r²SCAN+rVV10 gives C7H3Cl2NO (P-1) a density of states effective mass for electrons of 3.8 m_e, a CB effective density of states at 300 K of 1.9e+20 cm^-3, an energy separation to the next conduction band of 0.03 eV, an effective mass (holes) of 8.5 m_e, a hole DOS mass mdh of 7.9 m_e and a valence band effective density of states Nv at 300 K of 5.6e+20 cm^-3.

r²SCAN+rVV10 predicts that BaMgS2 (P4/nmm, tetragonal) has a density of states effective mass for electrons of 0.47 m_e, a CB effective density of states at 300 K of 8.1e+18 cm^-3, an energy separation to the next conduction band of 0.24 eV, an effective mass (holes) of 0.63 m_e, a hole DOS mass mdh of 3.7 m_e and a valence band effective density of states Nv at 300 K of 1.8e+20 cm^-3.

r²SCAN predicts that As2O8Sr3 (P21/c, monoclinic) has a density of states effective mass for electrons of 0.48 m_e, a CB effective density of states at 300 K of 8.4e+18 cm^-3, an energy separation to the next conduction band of 1.33 eV, an effective mass (holes) of 28 m_e, a hole DOS mass mdh of 28 m_e and a valence band effective density of states Nv at 300 K of 3.6e+21 cm^-3.

r²SCAN+U gives ZnInMoF6 (P312) a density of states effective mass for electrons of 1.5 m_e, a CB effective density of states at 300 K of 4.7e+19 cm^-3, a separation between the lowest conduction band and the next one of the same spin of 0.90 eV, an energy offset to the CBM of the other spin channel of 0.12 eV, an effective mass (holes) of 2.4 m_e and a hole DOS mass mdh of 2.3 m_e.

r²SCAN+rVV10 gives RbI2Br (Cm) a density of states effective mass for electrons of 2.2 m_e, a CB effective density of states at 300 K of 8.4e+19 cm^-3, an energy separation to the next conduction band of 2.97 eV, an effective mass (holes) of 1.5 m_e, a hole DOS mass mdh of 1.8 m_e and a valence band effective density of states Nv at 300 K of 6.3e+19 cm^-3.

r²SCAN predicts that DyO4Ta (C2/c, monoclinic) has a density of states effective mass for electrons of 3.2 m_e, a CB effective density of states at 300 K of 1.4e+20 cm^-3, an energy separation to the next conduction band of 0.05 eV, an effective mass (holes) of 2.2 m_e, a hole DOS mass mdh of 2.7 m_e and a valence band effective density of states Nv at 300 K of 1.1e+20 cm^-3.

r²SCAN+rVV10 predicts that Br8KRb4Tl3 (R-3m, rhombohedral) has a density of states effective mass for electrons of 0.53 m_e, a CB effective density of states at 300 K of 9.7e+18 cm^-3, an energy separation to the next conduction band of 0.63 eV, an effective mass (holes) of 4.2 m_e, a hole DOS mass mdh of 12 m_e and a valence band effective density of states Nv at 300 K of 1.1e+21 cm^-3.

r²SCAN+rVV10 gives (H3O)CdCl3 (Pnma) a density of states effective mass for electrons of 0.45 m_e, a CB effective density of states at 300 K of 7.5e+18 cm^-3, an energy separation to the next conduction band of 0.43 eV, an effective mass (holes) of 2.7 m_e, a hole DOS mass mdh of 6.4 m_e and a valence band effective density of states Nv at 300 K of 4.1e+20 cm^-3.

r²SCAN predicts that CeO3Ra (Imma, orthorhombic) has a density of states effective mass for electrons of 41 m_e, a CB effective density of states at 300 K of 6.6e+21 cm^-3, an energy separation to the next conduction band of 0.00 eV, an effective mass (holes) of 1.5 m_e, a hole DOS mass mdh of 1.9 m_e and a valence band effective density of states Nv at 300 K of 6.5e+19 cm^-3.

r²SCAN+U predicts that CrO6TaTi (P42nm, tetragonal) has a density of states effective mass for electrons of 2.1 m_e, a CB effective density of states at 300 K of 7.7e+19 cm^-3, a separation between the lowest conduction band and the next one of the same spin of 0.00 eV, an effective mass (holes) of 6.7 m_e, a hole DOS mass mdh of 10 m_e and a valence band effective density of states Nv at 300 K of 8.4e+20 cm^-3.

r²SCAN+rVV10 gives LiAg2LaCl6 (R3) a density of states effective mass for electrons of 0.54 m_e, a CB effective density of states at 300 K of 9.9e+18 cm^-3, an energy separation to the next conduction band of 0.21 eV, an effective mass (holes) of 2.5 m_e, a hole DOS mass mdh of 11 m_e and a valence band effective density of states Nv at 300 K of 8.8e+20 cm^-3.

r²SCAN gives Ca2TaN3 (Cmce) a density of states effective mass for electrons of 0.58 m_e, a CB effective density of states at 300 K of 1.1e+19 cm^-3, an energy separation to the next conduction band of 0.46 eV, an effective mass (holes) of 0.85 m_e, a hole DOS mass mdh of 1.8 m_e and a valence band effective density of states Nv at 300 K of 6.1e+19 cm^-3.

r²SCAN predicts that F6Na2RbSb (R3, rhombohedral) has a density of states effective mass for electrons of 1.0 m_e, a CB effective density of states at 300 K of 2.6e+19 cm^-3, an energy separation to the next conduction band of 0.95 eV, an effective mass (holes) of 8.9 m_e, a hole DOS mass mdh of 21 m_e and a valence band effective density of states Nv at 300 K of 2.4e+21 cm^-3.

r²SCAN gives Li2AuNpO6 (C2/m) a density of states effective mass for electrons of 7.8 m_e, a CB effective density of states at 300 K of 5.5e+20 cm^-3, an energy separation to the next conduction band of 0.00 eV, an effective mass (holes) of 1.7 m_e, a hole DOS mass mdh of 3.1 m_e and a valence band effective density of states Nv at 300 K of 1.4e+20 cm^-3.

r²SCAN gives B4O12Sc3Tm (P-1, triclinic) a density of states effective mass for electrons of 1.9 m_e, a CB effective density of states at 300 K of 6.7e+19 cm^-3, an energy separation to the next conduction band of 0.08 eV, an effective mass (holes) of 2.7 m_e, a hole DOS mass mdh of 4.6 m_e and a valence band effective density of states Nv at 300 K of 2.5e+20 cm^-3.

r²SCAN gives Cs2Ag2PbF6 (C2/m) a density of states effective mass for electrons of 1.9 m_e, a CB effective density of states at 300 K of 6.5e+19 cm^-3, an energy separation to the next conduction band of 1.42 eV, an effective mass (holes) of 3.3 m_e, a hole DOS mass mdh of 7.3 m_e and a valence band effective density of states Nv at 300 K of 4.9e+20 cm^-3.

r²SCAN predicts that Ac2BaO5Zn (I4/mcm, tetragonal) has a density of states effective mass for electrons of 0.97 m_e, a CB effective density of states at 300 K of 2.4e+19 cm^-3, an energy separation to the next conduction band of 0.83 eV, an effective mass (holes) of 1.5 m_e, a hole DOS mass mdh of 2.5 m_e and a valence band effective density of states Nv at 300 K of 9.8e+19 cm^-3.

r²SCAN gives MgSO3 (Pnma) a density of states effective mass for electrons of 1.6 m_e, a CB effective density of states at 300 K of 5.1e+19 cm^-3, an energy separation to the next conduction band of 0.44 eV, an effective mass (holes) of 7.0 m_e, a hole DOS mass mdh of 16 m_e and a valence band effective density of states Nv at 300 K of 1.5e+21 cm^-3.

r²SCAN predicts that 30R-SZn (R3m, rhombohedral) has a density of states effective mass for electrons of 0.20 m_e, a CB effective density of states at 300 K of 2.2e+18 cm^-3, an energy separation to the next conduction band of 0.22 eV, an effective mass (holes) of 1.2 m_e, a hole DOS mass mdh of 1.9 m_e and a valence band effective density of states Nv at 300 K of 6.7e+19 cm^-3. In experiments on SZn (wurtzite, P63mc), the hole mass is 0.6 m_e.

r²SCAN predicts that monoclinic O3W (P21/c, monoclinic) has a density of states effective mass for electrons of 1.5 m_e, a CB effective density of states at 300 K of 4.4e+19 cm^-3, an energy separation to the next conduction band of 0.00 eV, an effective mass (holes) of 3.0 m_e, a hole DOS mass mdh of 7.2 m_e and a valence band effective density of states Nv at 300 K of 4.9e+20 cm^-3.

r²SCAN+rVV10 gives Ba3OS2 (P-3m1) a density of states effective mass for electrons of 1.1 m_e, a CB effective density of states at 300 K of 3e+19 cm^-3, an energy separation to the next conduction band of 1.50 eV, an effective mass (holes) of 1.1 m_e, a hole DOS mass mdh of 2.3 m_e and a valence band effective density of states Nv at 300 K of 9e+19 cm^-3.

r²SCAN+U gives Bi2CdCoO6 (P1) a density of states effective mass for electrons of 0.86 m_e, a CB effective density of states at 300 K of 2e+19 cm^-3, a separation between the lowest conduction band and the next one of the same spin of 0.39 eV, an effective mass (holes) of 3.8 m_e, a hole DOS mass mdh of 5.1 m_e and a valence band effective density of states Nv at 300 K of 2.9e+20 cm^-3.

r²SCAN+U predicts that Mg14O16SrV (Pmmm, orthorhombic) has a density of states effective mass for electrons of 0.36 m_e, a CB effective density of states at 300 K of 5.4e+18 cm^-3, a separation between the lowest conduction band and the next one of the same spin of 1.82 eV, an effective mass (holes) of 41 m_e, a hole DOS mass mdh of 19 m_e and a valence band effective density of states Nv at 300 K of 2e+21 cm^-3.

r²SCAN predicts that C2IrN7Sr6 (P21212, orthorhombic) has a density of states effective mass for electrons of 12 m_e, a CB effective density of states at 300 K of 1.1e+21 cm^-3, a separation between the lowest conduction band and the next one of the same spin of 0.00 eV, an effective mass (holes) of 13 m_e, a hole DOS mass mdh of 14 m_e and a valence band effective density of states Nv at 300 K of 1.4e+21 cm^-3.